Relaxed structures from a DFT study of Si on Al's site at the Al core of the 30° Shockley partial in AlSb (F-43m)

They can include metastable forms and reference structures, such as a clean host or a free molecule. Learned potentials proposed many of the starting structures, and made any amorphous part.

The defect in the dipole's cell (Al287Sb288Si, net moment 1 μB), relaxed in r2SCAN:
576
Lattice="23.3494 -21.4254 1.0394 22.1577 21.4254 -0.9375 0 0 17.4789" pbc="T T T"
Sb 13.612 10.245 -0.404
Al 16.153 11.127 -0.266
Al 31.297 11.147 -0.329
Sb 18.729 6.682 -0.216
Sb 26.309 6.674 -0.181
Al 21.257 7.564 -0.179
Al 28.82 7.564 -0.242
Sb 21.231 10.239 -0.192
Sb 28.792 10.233 -0.241
Al 23.756 11.127 -0.186
Sb 16.184 13.811 -0.237
Al 18.724 14.695 -0.156
Al 26.28 14.696 -0.176
Al 26.379 4.003 -0.125
Sb 23.76 13.802 -0.144
Sb 18.791 17.372 -0.064
Sb 26.31 17.37 -0.091
Al 16.55 0.446 0.037
Al 24.009 0.436 0.033
Al 21.33 18.281 -0.034
Sb 14.087 -0.479 0.099
Al 29.275 -3.118 0.249
Al 14.128 -3.158 0.288
Sb 31.911 -7.561 0.418
Sb 34.445 -3.913 0.408
Al 11.687 -6.842 0.501
Al 34.442 -6.626 0.523
Sb 11.693 -4.213 0.508
Sb 9.141 -7.626 0.647
Al 6.661 -3.139 0.783
Al 36.986 -3.079 0.924
Sb 6.726 -0.45 0.967
Al 4.269 0.476 1.053
Sb 44.878 -0.462 1.172
Al 42.389 0.456 1.233
Sb 4.611 3.138 1.325
Sb 37.154 -0.382 1.443
Al 7.184 3.999 1.404
Sb 7.24 6.684 1.498
Al 37.597 4.06 1.628
Sb 37.61 6.723 1.662
Al 9.793 7.541 1.696
Sb 12.435 3.063 1.82
Sb 35.061 3.226 1.843
Al 32.582 7.622 1.8
Sb 32.571 10.279 1.83
Al 12.345 11.163 1.757
Al 14.961 3.994 1.946
Sb 14.91 6.676 1.863
Sb 30.089 6.689 1.937
Sb 17.429 10.245 1.932
Al 30.14 4.019 1.997
Sb 22.526 6.674 2.014
Al 17.444 7.565 1.955
Al 25.044 7.562 2.005
Sb 25.014 10.234 1.996
Al 19.963 11.128 1.991
Al 27.531 11.122 1.953
Sb 19.98 13.806 2.032
Sb 27.526 13.791 1.992
Sb 10.41 -0.664 2.079
Sb 32.799 -0.405 2.132
Sb 20.076 3.114 2.062
Sb 27.644 3.111 2.065
Al 22.595 4.001 2.076
Al 22.509 14.699 2.051
Sb 22.561 17.375 2.144
Al 25.087 18.284 2.12
Sb 25.308 -0.459 2.215
Al 12.796 0.427 2.242
Al 20.244 0.445 2.231
Al 27.813 0.442 2.173
Sb 17.743 -0.452 2.271
Sb 20.402 -18.292 2.397
Al 22.926 -17.386 2.362
Sb 22.996 -14.71 2.443
Al 22.993 -6.69 2.447
Sb 22.932 -4.016 2.372
Al 17.876 -3.124 2.395
Al 25.452 -3.129 2.378
Al 17.971 -13.814 2.508
Al 25.526 -13.819 2.455
Sb 17.975 -11.143 2.533
Sb 25.554 -11.14 2.483
Al 20.494 -10.252 2.484
Al 28.088 -10.254 2.531
Sb 20.473 -7.578 2.464
Sb 28.086 -7.57 2.5
Al 15.423 -6.702 2.543
Sb 15.376 -4.03 2.483
Sb 30.585 -3.983 2.48
Al 33.124 -3.073 2.549
Al 30.621 -6.674 2.58
Al 10.403 -3.258 2.646
Si 35.063 0.743 2.635
Sb 33.167 -11.184 2.686
Al 12.94 -10.288 2.67
Sb 12.927 -7.631 2.701
Sb 35.718 -7.56 2.737
Al 7.88 -6.747 2.849
Sb 7.89 -4.088 2.921
Al 38.266 -6.706 2.974
Sb 38.326 -4.019 3.066
Al 8.18 0.435 3.083
Al 40.893 -3.15 3.169
Sb 3.066 -0.458 3.238
Al 0.578 0.458 3.301
Sb 41.151 -0.479 3.399
Al 38.679 0.426 3.542
Sb 8.497 3.079 3.58
Sb 38.822 3.115 3.767
Al 11.076 3.905 3.939
Sb 11.074 6.613 3.911
Al 36.371 7.619 3.864
Al 33.831 4.194 4.023
Sb 33.831 6.826 3.99
Al 13.608 7.547 4.024
Sb 13.613 10.246 3.968
Al 31.311 11.142 4.038
Al 28.826 7.577 4.129
Sb 28.797 10.245 4.128
Al 16.151 11.135 4.105
Sb 16.174 13.822 4.137
Sb 16.259 3.108 4.17
Sb 31.398 3.128 4.177
Al 18.788 4 4.228
Al 26.378 4.004 4.245
Sb 18.724 6.676 4.155
Sb 26.316 6.676 4.187
Al 21.253 7.562 4.192
Sb 21.231 10.238 4.178
Al 23.756 11.129 4.185
Sb 23.767 13.805 4.224
Al 18.716 14.697 4.219
Al 26.29 14.701 4.193
Al 31.508 0.444 4.337
Sb 23.871 3.11 4.27
Sb 18.772 17.375 4.322
Sb 26.338 17.378 4.277
Al 21.312 18.281 4.343
Sb 21.538 -0.453 4.41
Sb 29.025 -0.461 4.399
Al 16.432 0.441 4.429
Al 24.04 0.44 4.391
Sb 24.164 -18.289 4.542
Al 21.66 -3.124 4.547
Sb 13.919 -0.47 4.524
Al 19.169 -17.387 4.603
Al 26.706 -17.388 4.557
Sb 26.782 -14.71 4.643
Al 21.74 -13.817 4.636
Sb 24.264 -7.578 4.641
Al 19.21 -6.689 4.649
Sb 19.151 -4.018 4.579
Sb 26.735 -4.021 4.586
Al 29.259 -3.124 4.631
Sb 19.22 -14.712 4.677
Al 29.325 -13.83 4.712
Sb 21.755 -11.142 4.666
Sb 29.361 -11.144 4.729
Al 16.722 -10.25 4.728
Al 24.281 -10.253 4.664
Sb 16.699 -7.583 4.714
Al 26.793 -6.696 4.67
Al 14.101 -3.141 4.662
Sb 14.215 -11.155 4.827
Al 31.902 -10.259 4.846
Sb 31.918 -7.559 4.789
Sb 34.495 -3.921 4.787
Al 11.643 -6.709 4.877
Al 34.454 -6.632 4.89
Sb 11.605 -4.029 4.888
Sb 9.139 -7.619 5.016
Al 6.706 -3.15 5.149
Al 35.13 0.725 5.213
Al 37.072 -3.119 5.26
Sb 6.917 -0.467 5.28
Al 4.407 0.453 5.393
Sb 44.814 -0.462 5.568
Al 42.32 0.451 5.646
Sb 37.416 -0.481 5.703
Sb 4.632 3.127 5.687
Al 7.197 3.995 5.757
Sb 7.248 6.681 5.858
Al 37.614 4.098 5.959
Sb 37.632 6.752 6.027
Sb 35.122 3.234 6.108
Al 9.797 7.54 6.061
Al 12.344 11.165 6.128
Sb 12.403 3.046 6.203
Sb 14.9 6.662 6.237
Al 32.578 7.631 6.21
Sb 32.569 10.286 6.216
Al 14.943 3.975 6.323
Sb 30.084 6.695 6.308
Al 17.437 7.557 6.325
Sb 17.426 10.239 6.3
Al 27.531 11.119 6.325
Sb 32.972 -0.392 6.439
Sb 20.082 3.115 6.43
Sb 27.635 3.111 6.437
Al 22.599 4.001 6.446
Al 30.128 4.025 6.35
Sb 22.528 6.674 6.383
Al 25.047 7.561 6.373
Sb 25.013 10.232 6.366
Al 19.961 11.124 6.36
Sb 19.982 13.802 6.398
Sb 27.521 13.787 6.366
Al 22.511 14.698 6.417
Sb 22.567 17.374 6.506
Al 25.093 18.287 6.48
Sb 17.768 -0.456 6.592
Sb 25.28 -0.461 6.602
Al 20.263 0.446 6.574
Al 27.776 0.441 6.576
Al 22.915 -17.388 6.738
Sb 22.929 -4.016 6.746
Al 12.645 0.41 6.726
Sb 20.388 -18.296 6.777
Sb 22.989 -14.712 6.815
Al 25.52 -13.816 6.827
Sb 20.473 -7.573 6.838
Al 22.992 -6.689 6.82
Sb 15.38 -4.035 6.835
Sb 30.594 -3.987 6.843
Al 17.879 -3.127 6.754
Al 25.447 -3.13 6.751
Al 17.985 -13.796 6.876
Sb 17.982 -11.128 6.906
Sb 25.551 -11.138 6.853
Al 28.086 -10.254 6.903
Al 20.5 -10.244 6.856
Sb 28.086 -7.571 6.869
Al 15.429 -6.706 6.902
Al 30.621 -6.675 6.948
Al 33.127 -3.05 6.886
Al 12.94 -10.289 7.016
Sb 12.93 -7.634 7.014
Sb 33.167 -11.185 7.055
Sb 35.714 -7.56 7.114
Al 7.876 -6.756 7.225
Al 10.383 -3.256 7.165
Sb 7.874 -4.099 7.319
Al 38.259 -6.703 7.36
Sb 38.308 -4.019 7.473
Al 40.867 -3.135 7.555
Sb 3.104 -0.454 7.553
Al 0.613 0.458 7.632
Al 8.019 0.464 7.566
Sb 10.392 -0.656 7.716
Sb 41.031 -0.454 7.817
Al 38.531 0.488 7.967
Sb 8.463 3.101 7.963
Sb 38.781 3.157 8.139
Al 36.366 7.619 8.232
Al 11.059 3.91 8.318
Al 33.862 4.047 8.343
Sb 11.066 6.615 8.284
Sb 33.86 6.718 8.347
Sb 13.611 10.245 8.338
Al 13.603 7.547 8.394
Al 31.298 11.146 8.412
Sb 16.274 3.109 8.538
Sb 31.386 3.137 8.527
Sb 18.729 6.684 8.525
Al 28.821 7.565 8.504
Sb 21.23 10.24 8.549
Sb 28.792 10.234 8.5
Al 16.153 11.127 8.475
Sb 16.182 13.811 8.505
Al 31.613 0.48 8.602
Sb 23.869 3.107 8.644
Al 18.795 4.009 8.596
Al 26.378 4.002 8.62
Sb 26.309 6.673 8.56
Al 21.257 7.565 8.562
Al 23.755 11.128 8.556
Sb 23.759 13.803 8.597
Al 18.721 14.697 8.584
Al 26.279 14.697 8.565
Sb 29.109 -0.451 8.734
Sb 18.787 17.374 8.68
Sb 26.308 17.371 8.65
Al 21.326 18.282 8.707
Sb 14.088 -0.479 8.839
Sb 21.503 -0.453 8.79
Al 16.551 0.447 8.778
Al 24.009 0.436 8.772
Sb 24.173 -18.29 8.905
Al 26.714 -17.391 8.917
Al 21.649 -3.124 8.918
Al 19.147 -17.388 8.978
Sb 19.215 -14.712 9.049
Sb 26.785 -14.713 9.005
Al 21.736 -13.818 9.009
Sb 21.757 -11.142 9.036
Al 24.282 -10.253 9.035
Sb 24.269 -7.577 9.01
Al 19.2 -6.687 9.021
Al 26.796 -6.692 9.038
Sb 19.138 -4.015 8.951
Sb 26.744 -4.015 8.952
Al 14.128 -3.158 9.028
Al 29.27 -3.118 8.991
Al 29.33 -13.84 9.077
Sb 29.361 -11.152 9.097
Al 16.713 -10.251 9.1
Sb 16.686 -7.581 9.088
Sb 14.198 -11.142 9.198
Al 31.9 -10.262 9.215
Sb 31.912 -7.563 9.159
Al 11.687 -6.842 9.241
Sb 11.694 -4.214 9.247
Sb 34.465 -3.911 9.153
Al 34.443 -6.619 9.261
Sb 9.141 -7.626 9.387
Al 6.66 -3.14 9.525
Al 37.025 -3.069 9.652
Sb 6.723 -0.45 9.709
Al 4.265 0.475 9.796
Sb 44.87 -0.461 9.911
Al 42.377 0.451 9.974
Sb 37.193 -0.409 10.11
Sb 4.609 3.137 10.066
Al 7.183 3.999 10.145
Sb 7.239 6.684 10.238
Al 37.577 4.087 10.36
Sb 37.624 6.745 10.398
Al 9.792 7.541 10.436
Sb 35.072 3.257 10.542
Al 32.589 7.617 10.54
Al 12.343 11.167 10.497
Sb 12.435 3.063 10.56
Sb 14.91 6.677 10.603
Sb 32.573 10.275 10.569
Al 14.961 3.995 10.686
Al 30.154 4.009 10.74
Sb 30.095 6.682 10.675
Al 17.444 7.567 10.696
Al 25.047 7.561 10.746
Sb 17.428 10.247 10.675
Sb 25.015 10.233 10.736
Al 19.961 11.131 10.732
Al 27.533 11.122 10.694
Sb 27.526 13.79 10.732
Sb 10.41 -0.665 10.82
Sb 32.743 -0.455 10.843
Sb 20.077 3.114 10.802
Sb 27.652 3.108 10.804
Al 22.596 4 10.817
Sb 22.527 6.673 10.754
Sb 19.976 13.809 10.773
Al 22.506 14.701 10.792
Al 27.818 0.438 10.912
Sb 22.556 17.377 10.886
Al 25.083 18.285 10.861
Sb 17.746 -0.451 11.011
Sb 25.31 -0.459 10.953
Al 12.796 0.427 10.982
Al 20.248 0.445 10.972
Sb 20.394 -18.296 11.138
Al 22.918 -17.39 11.102
Sb 22.932 -4.015 11.111
Al 17.878 -3.123 11.135
Al 25.451 -3.129 11.116
Sb 22.992 -14.715 11.183
Al 17.977 -13.8 11.247
Al 25.522 -13.825 11.194
Sb 25.548 -11.147 11.222
Al 20.498 -10.246 11.223
Sb 20.475 -7.574 11.203
Sb 28.073 -7.585 11.238
Al 22.994 -6.688 11.186
Sb 15.377 -4.029 11.223
Sb 30.564 -4.014 11.216
Sb 17.981 -11.132 11.272
Al 28.081 -10.264 11.271
Al 15.424 -6.702 11.283
Al 30.605 -6.693 11.318
Al 33.087 -3.08 11.265
Al 35.053 0.718 11.342
Sb 33.166 -11.184 11.426
Al 12.94 -10.287 11.41
Sb 12.928 -7.63 11.441
Al 10.403 -3.259 11.386
Sb 35.715 -7.558 11.477
Al 7.882 -6.751 11.591
Al 38.263 -6.704 11.719
Sb 7.891 -4.09 11.661
Sb 38.322 -4.024 11.813
Al 8.18 0.435 11.822
Al 40.884 -3.145 11.913
Sb 3.057 -0.457 11.98
Al 0.565 0.457 12.044
Sb 41.14 -0.475 12.146
Al 38.65 0.404 12.248
Sb 8.497 3.079 12.319
Sb 38.8 3.103 12.492
Al 36.368 7.62 12.6
Al 11.076 3.905 12.678
Al 33.863 4.183 12.735
Sb 11.074 6.613 12.651
Sb 33.832 6.819 12.735
Sb 13.611 10.248 12.708
Al 13.607 7.549 12.764
Al 16.149 11.138 12.849
Al 31.316 11.133 12.781
Sb 16.259 3.107 12.91
Sb 31.424 3.109 12.908
Sb 18.725 6.676 12.895
Sb 26.322 6.673 12.927
Al 21.253 7.562 12.931
Al 28.833 7.573 12.866
Sb 21.231 10.238 12.917
Sb 28.8 10.242 12.867
Al 23.756 11.129 12.924
Sb 16.17 13.826 12.883
Al 26.29 14.701 12.932
Al 31.515 0.415 13.05
Sb 23.876 3.108 13.011
Al 18.788 4 12.968
Al 26.385 3.999 12.984
Sb 23.767 13.805 12.963
Al 18.712 14.701 12.961
Sb 26.338 17.379 13.015
Sb 29.023 -0.463 13.143
Al 24.051 0.439 13.134
Sb 18.766 17.379 13.065
Al 21.306 18.282 13.086
Sb 21.546 -0.452 13.152
Al 16.434 0.44 13.169
Sb 24.158 -18.291 13.282
Al 19.144 -17.396 13.34
Al 26.701 -17.39 13.297
Sb 19.153 -4.017 13.319
Sb 26.73 -4.025 13.324
Al 21.662 -3.123 13.287
Sb 13.921 -0.471 13.263
Sb 19.216 -14.718 13.414
Sb 26.78 -14.712 13.383
Al 21.735 -13.821 13.376
Sb 21.753 -11.145 13.405
Al 24.278 -10.256 13.403
Sb 24.261 -7.581 13.381
Al 19.212 -6.688 13.389
Al 26.789 -6.7 13.408
Al 14.102 -3.141 13.402
Al 29.252 -3.125 13.363
Al 29.323 -13.832 13.452
Sb 29.36 -11.146 13.469
Al 16.723 -10.248 13.468
Sb 16.7 -7.581 13.455
Sb 31.915 -7.563 13.526
Sb 34.48 -3.911 13.514
Sb 14.216 -11.154 13.567
Al 31.9 -10.26 13.586
Al 11.644 -6.712 13.618
Al 34.448 -6.619 13.626
Sb 11.606 -4.032 13.628
Sb 9.142 -7.626 13.757
Al 6.706 -3.15 13.888
Al 37.059 -3.105 13.999
Sb 6.915 -0.467 14.018
Al 35.108 0.715 13.953
Al 4.405 0.453 14.131
Sb 44.799 -0.46 14.316
Al 42.299 0.449 14.394
Sb 4.632 3.127 14.426
Sb 37.411 -0.476 14.454
Al 7.197 3.995 14.496
Sb 7.248 6.681 14.598
Al 37.602 4.093 14.688
Sb 37.632 6.748 14.762
Al 9.797 7.541 14.801
Sb 12.403 3.046 14.942
Sb 35.118 3.227 14.858
Al 12.343 11.17 14.867
Sb 14.9 6.662 14.975
Sb 30.089 6.689 15.047
Al 32.588 7.614 14.956
Sb 17.427 10.238 15.039
Sb 32.573 10.273 14.963
Al 14.943 3.975 15.062
Al 30.14 4.018 15.067
Sb 22.529 6.673 15.121
Al 17.437 7.557 15.064
Al 25.048 7.56 15.109
Sb 25.014 10.231 15.104
Al 19.962 11.124 15.099
Al 27.532 11.117 15.062
Sb 19.983 13.801 15.136
Sb 27.522 13.786 15.104
Sb 32.96 -0.396 15.192
Sb 20.083 3.115 15.169
Sb 27.645 3.109 15.176
Al 22.6 4 15.184
Al 22.512 14.698 15.156
Sb 22.568 17.374 15.244
Al 25.094 18.287 15.218
Sb 17.769 -0.456 15.331
Al 20.265 0.445 15.313
Al 27.793 0.438 15.324
Sb 25.292 -0.46 15.351
Sb 20.378 -18.297 15.514
Al 22.907 -17.39 15.477
Sb 22.93 -4.016 15.487
Al 17.879 -3.128 15.493
Al 25.45 -3.13 15.491
Al 12.645 0.41 15.463
Sb 22.986 -14.714 15.555
Al 17.983 -13.797 15.612
Al 25.517 -13.818 15.566
Sb 17.982 -11.13 15.645
Sb 25.548 -11.14 15.592
Al 28.084 -10.257 15.642
Al 20.499 -10.245 15.595
Sb 20.473 -7.573 15.578
Sb 28.082 -7.575 15.608
Al 15.428 -6.707 15.642
Al 22.993 -6.688 15.56
Sb 15.38 -4.036 15.575
Sb 30.585 -3.994 15.577
Al 33.109 -3.045 15.613
Al 30.617 -6.679 15.683
Sb 33.167 -11.183 15.795
Al 12.94 -10.293 15.757
Sb 12.93 -7.637 15.756
Sb 35.71 -7.553 15.85
Al 10.384 -3.256 15.903
Al 7.877 -6.757 15.963
Al 38.253 -6.691 16.106
Sb 7.874 -4.1 16.056
Sb 38.293 -4 16.219
Al 40.858 -3.132 16.3
Sb 3.105 -0.454 16.291
Al 8.021 0.464 16.303
Al 0.614 0.459 16.37
Sb 10.392 -0.656 16.451
Sb 41.01 -0.453 16.585
Al 38.503 0.499 16.699
Sb 8.464 3.101 16.702
Sb 38.778 3.159 16.872
Sb 11.066 6.616 17.023
Al 36.368 7.61 16.967
Al 11.059 3.91 17.057
Al 33.862 4.021 17.068
Sb 33.867 6.697 17.11
Al 13.604 7.547 17.133
Al 31.633 0.498 17.33
Sb 16.274 3.109 17.277
Sb 31.378 3.147 17.269
Al 18.795 4.008 17.334
Sb 23.87 3.107 17.382
Sb 21.503 -0.454 17.53
Sb 29.132 -0.45 17.496
Sb 24.173 -18.29 17.642
Al 19.149 -17.388 17.718
Al 26.714 -17.39 17.655
Sb 26.786 -14.712 17.744
Al 21.735 -13.818 17.749
Sb 19.137 -4.016 17.691
Sb 26.748 -4.013 17.694
Al 21.649 -3.125 17.658
Sb 19.212 -14.713 17.787
Al 29.33 -13.839 17.817
Sb 29.361 -11.151 17.837
Sb 21.757 -11.142 17.776
Al 16.712 -10.255 17.839
Al 24.282 -10.252 17.775
Sb 16.686 -7.584 17.828
Sb 24.27 -7.576 17.75
Al 19.199 -6.689 17.761
Al 26.799 -6.69 17.778
Sb 14.197 -11.15 17.939
Al 31.9 -10.261 17.955
